Simulation summary

* Cd(OH)Br (space group P3̄m1): r2SCAN meta-GGA atomic volume 17 Å^3/atom
* ordered In₀.₂₅Ga₀.₇₅Sb₀.₅As₀.₅ (space group C2): r2SCAN+rVV10 bulk modulus K 61 GPa
* ZrSe (space group I4₁md): r2SCAN meta-GGA elastic shear modulus 79 GPa, modulus of elasticity in tension 195 GPa
* TlLa₃O₆ (space group R3̄): r2SCAN meta-GGA crystal density 6.81 g cm⁻³, energy relative to competing phases 35 meV per atom, cohesive energy per atom 6.03 eV/atom
* La₃Si₂ (space group R3̄), (101̄0) facet: r2SCAN meta-GGA work function 2.8 eV
* Ir₄Sb₅Te₃ (space group R3), point defect Hᵢ: r2SCAN meta-GGA binding energy E_b of one inserted H atom 0.03 eV, change in cell volume induced by one extra hydrogen atom 3.8 Å^3, net spin moment change of the simulation cell after inserting one hydrogen atom 0.00 μB
* Na₂ThCl₆ (space group P4₂/mnm): r2SCAN+rVV10 net magnetic moment μ 0.0 μ_B/atom
* BaTeSe₃ (space group Pnma): r2SCAN+rVV10 formation enthalpy -0.9 eV/atom
* K₁₆Hg₅Te₈ (space group P4/mmm), (101) facet: r2SCAN meta-GGA specific surface energy 0.2 J m-2
* ordered BeGe₀.₅Si₀.₅N₂ (space group Pc), (010) facet: r2SCAN meta-GGA specific surface energy 2.3 J m-2
* Ag₂In₈As₇Te₃ (space group P1): r2SCAN meta-GGA net magnetic moment μ 0.0 μ_B/atom
* AgInSnSe₂S₂ (space group Imma): r2SCAN meta-GGA formation enthalpy -0.5 eV/atom
* Cu₃AuAl₄O₈ (space group R3̄m), point defect N_O: the study of a defect in HSE06 (with r2SCAN's lattice and size correction) HSE06 defect acceptor level above the VBM 0.41 eV, HSE06 energy separation between the deepest defect level and the nearest band edge 0.41 eV
* KNaLa4Ge2Te3 (space group P3m1): DFT (PBEsol) net magnetic moment μ 0.0 μ_B/atom
* Pb₈Cr₇SiO₃₂ (space group P1): r2SCAN meta-GGA bulk modulus K 33 GPa
* Bi₃Sb (space group R3̄m): r2SCAN+D4 crystal density 8.88 g cm⁻³, energy relative to competing phases 9 meV per atom, density of states at the Fermi level 0.08 per eV per atom